DFT results

| Compound | Space group | Case | Method | Result | observed |
|---|---|---|---|---|---|
| orthorhombic Al3Co | Imm2 | - | WC | formation energy -0.23 eV per atom | Al3Co (phase not stated): formation enthalpy = -36.4 kcal/mol (298 K) |
| rock-salt InN | Fm-3m | - | PBE | bulk modulus 162 GPa | bulk modulus = 170 GPa (rocksalt) |
| tetragonal LiRh2Si2 | P4/mbm | - | rSCAN | density of states within about 0.2 eV of the Fermi level 0.217 states/eV per atom | - |
| orthorhombic Sc2In3AlN6 | Amm2 | -3% strain applied along the [010] axis | PET-MAD-S 1.6 (machine-learned potential) | volume 11.4 Å³ per atom | - |